{"compound": "CrCu2Se4", "space_group": "I-42m", "method": "r2SCAN+rVV10", "energy spacing of the two uppermost valence bands [eV]": 0.06}
{"compound": "Pu2HBr3", "space_group": "C2/m", "method": "r2SCAN+U", "first-neighbor distance r(Pu–H) [angstrom]": 2.44, "first-neighbor distance r(Pu–Br) [angstrom]": 2.97}
{"compound": "InPtF7", "space_group": "P21/c", "method": "r2SCAN meta-GGA", "volume per atom [A^3/atom]": 12.7}
{"compound": "Zn3MgF8", "space_group": "Cm", "method": "r2SCAN meta-GGA", "Zn 3d orbital occupancy per atom": 10, "normalized first moment of the occupied Zn 3d projected density of states about the VBM [eV]": -2.97, "F 2p orbital occupancy per atom": 5.8, "normalized first moment of the occupied F 2p projected density of states about the VBM [eV]": -2.69}
{"compound": "IrW", "space_group": "P4/mmm", "method": "r2SCAN meta-GGA", "ρ × λ (worst axis) [×10⁻¹⁶ Ω m²]": 10.2}
{"compound": "Fe2P-type Mn2P", "method": "r2SCAN meta-GGA", "average QTAIM charge of Mn [e]": 0.62, "average QTAIM charge of P [e]": -1.25}
{"compound": "Cu2MnZr8P12O48", "space_group": "P-1", "method": "r2SCAN+U", "depth of the other spin channel's band edge below the valence band maximum [eV]": 0.00, "E_CBM(opposite spin) − E_CBM [eV]": 0.30}
{"compound": "MgCrPd6", "space_group": "P4/mmm", "method": "r2SCAN meta-GGA", "electric field gradient (EFG) Vzz at magnesium nuclei [×10²¹ V/m²]": 0.07, "EFG asymmetry (Mg)": 0.00, "modulus of the magnesium nuclear quadrupole coupling e²Qq/h [MHz]": 0.331, "highest pure quadrupole resonance frequency of magnesium [MHz]": 0.099, "electric field gradient (EFG) Vzz at chromium nuclei [×10²¹ V/m²]": 0.61, "EFG asymmetry (Cr)": 0.00}
{"compound": "YTi2", "space_group": "Cmcm", "method": "r2SCAN meta-GGA", "perceptual lightness L*": 79, "CIELAB a* (+ red, − green)": 2, "colour coordinate b*": -1, "metric chroma C*ab": 2}
{"compound": "Bi2GeS4", "space_group": "Pnma", "method": "r2SCAN shifted to the HSE06 gap + SOC", "na(589 nm)": 4.09, "nb(589 nm)": 4.60, "index of refraction along c at a wavelength of 589 nm": 4.76}
{"compound": "WPuRbO6", "space_group": "Imma", "method": "r2SCAN meta-GGA", "net spin moment [Bohr magnetons per atom]": 0.00}
{"compound": "GaNi2Ba2", "space_group": "R-3m", "method": "r2SCAN+rVV10", "Ba-5d N(EF) per eV per Ba atom": 0.77, "Ni-3d N(EF) per eV per Ni atom": 0.60, "Ga-4s N(EF) per eV per Ga atom": 0.036, "Ga-4p N(EF) per eV per Ga atom": 0.49}